Calculated properties

| Formula | Space group | System | Functional | True compressive stress (at 12% compressive strain) [GPa] | True compressive stress (at 14% compressive strain) [GPa] | True compressive stress (at 16% compressive strain) [GPa] | True compressive stress (at 17.4% compressive strain) [GPa] | True compressive stress (at 18% compressive strain) [GPa] | True compressive stress (at 19% compressive strain) [GPa] |
|---|---|---|---|---|---|---|---|---|---|
| germanium (Ge) | Fd-3m | compression ∥ [111], all other σij = 0 | DFT (r2SCAN) | 18.3 | 20.3 | 22.0 | 22.3 | 22.3 | 21.8 |